Calculated properties

orthorhombic Cr5Ru3 (space group Cmmm) by PBEsol+SOC → density of states within about 0.2 eV of the Fermi level 0.964 states/eV per atom, largest spin moment on one atom 0.188 μB, largest orbital moment on one atom, in size 0.001 μB
tetragonal In2Al3As4Sb (space group I-4m2) by SCAN (remark: doubtful: it includes the strain energy of another functional's geometry) → formation energy -0.39 eV per atom
Pb2Hg3Te5 (space group I-4m2) by GGA-PBEsol → volume 39.2 Å³ per atom
Ge2SnSiO8 (space group Pmmm) by r2SCAN meta-GGA → formation energy -2.04 eV per atom
rhombohedral CoPtGeSi3 (space group R3m) by r2SCAN meta-GGA → formation energy -0.36 eV per atom
rhombohedral magnesium titanate (MgTiO3) (space group R32), 75% unlike-species pairs, R32 ordering by r2SCAN meta-GGA → energy relative to the R-3 order with 25% unlike pairs 53.14 meV/atom
rhombohedral TiB3 (space group R-3m) by r2SCAN meta-GGA → formation energy -0.59 eV per atom
monoclinic Gd2Mn2O7 (space group C2/m) by GGA-PBEsol → volume 14.4 Å³ per atom